1. Zr4CN3 (P-3m1), (10-10) surface, 13.8 Å film: HSE06 D(E) averaged from about 0.2 eV below to about 0.2 eV above EF 0.220 states/eV per atom
2. HfWAs2 (Pmc21): PBEsol D(E) averaged from about 0.4 eV below to about 0.4 eV above EF 0.382 states/eV per atom
3. Cu3Pd4Sn2 (C2/m): SevenNet-l3i5 (machine-learned potential) G_Hill 28.41 GPa, aggregate Young's modulus Y (VRH) 79.45 GPa, isotropic Poisson ratio (VRH) 0.399, longitudinal wave speed cL in a polycrystal 4.059 km/s, S-wave velocity of the polycrystalline material 1.667 km/s, Debye temperature from elastic constants 225.7 K
4. Se2Sn6Te3 (C2/m): HSE06 D(E) averaged from about 0.4 eV below to about 0.4 eV above EF 0.312 states/eV per atom
5. RhRuSi2Sr2 (P-4m2), B_i^0 center, 24 atoms per supercell: PBEsol D(E) averaged from about 0.4 eV below to about 0.4 eV above EF 0.466 states/eV per atom
6. Pd3Ni2 (C2/c): PBEsol unit-cell edge length a 4.601 Å, cell length b 13.14 Å, lattice parameter c 4.603 Å
7. FSeTe (P-1), nanosheet, 2-layer slab: SevenNet-0+D3(BJ) (machine-learned potential) cleaving energy 0.45 J/m2
8. FePdTe4 (P2/m): r2SCAN net magnetization 0.20 Bohr magnetons per atom
9. N4Sc3Zr2 (R-3m), (10-11)-oriented surface, 11.0 Å slab: SevenNet-l3i5 (machine-learned potential) surface energy 1.78 J/m2
10. Magnéli phase O11Ti6, F_O center (site 1 of 11), substitution level 1/22: PBEsol D(E) averaged from about 0.4 eV below to about 0.4 eV above EF 0.578 states/eV per atom, spin polarization P close to the Fermi level 13.12 %, cell spin magnetic moment 1.907 μB, highest spin magnetic moment among all atomic sites 0.317 μB
11. Cr8W (I4/mmm), (110)-oriented surface, 12.1 Å slab: WC D(E) averaged from about 0.2 eV below to about 0.2 eV above EF 0.937 states/eV per atom
12. TiNb2Ru3 (P-3m1), (10-10) surface, 15.2 Å film: r2SCAN+SOC (remark: doubtful: the cells may differ in a second way, such as a distortion that only some of them made, so their differences needn't come from the stated change) surface energy 2.34 J/m2